Formula; Space group; System; Functional; Remark; Activation energy of diffusion at a fixed vacancy concentration [eV]
ruthenium silicide RuSi; Pm-3m; vacancy-assisted osmium migration, on Ru's site, paired with a vacancy of Ru; r²SCAN; "this method missed its lab check; sensitive to the numerical settings"; 4.74
nickel silicide Ni2Si; Pnma; vacancy-assisted chromium migration, on Ni's site, paired with a vacancy of Ni, axes b < a < c; PBEsol on r²SCAN geometries; the same calculation in r2SCAN missed its lab check; 1.33